Calculated properties

crystal	symmetry	case	method	result
rhombohedral CsWBr₆	R3̄m, No. 166	+4.5% biaxial strain in the (0001) plane	HSE06 hybrid DFT	E(ε) − E(0) 3.242 meV atom⁻¹; mean in-plane stress σ_∥ (positive = tensile) 0.222 GPa
orthorhombic Ca₂RuIrGaSi	Pmm2, No. 25	+2.25% shear strain between [010] and [100]	PET-MAD-S 1.6 (machine-learned potential)	E(ε) − E(0) 2.389 meV atom⁻¹; shearing stress (τ) 1.621 GPa